First-principles data

HSE06 hybrid DFT run on Y2O2Se [P-3m1] finished: calculated band gap = 3.14 eV
r2SCAN meta-GGA run on Dy3GaSe2 [Immm] (remark: 4f levels left out) finished: calculated band gap = 0.00 eV
DD-r2SCANH with spin-orbit coupling run on GeAs2 [Pbam] finished: calculated band gap = 1.35 eV; vs experimental value: band gap 1.06 eV (orthorhombic GeAs2 type)
r2SCAN meta-GGA run on Ba3US7 [Imm2] finished: calculated band gap = 0.75 eV
r2SCAN meta-GGA run on YNi3Si2 [C2/m] finished: calculated band gap = 0.00 eV
DD-r2SCANH run on CsErCdTe3 [Cmcm] (remark: 4f levels left out) finished: calculated band gap = 2.49 eV
HSE06 hybrid DFT run on Mg7NiIn8F40 [P-1] finished: calculated band gap = 5.18 eV
HSE06 hybrid DFT run on BaTe2S [P-42_1m] finished: calculated band gap = 0.89 eV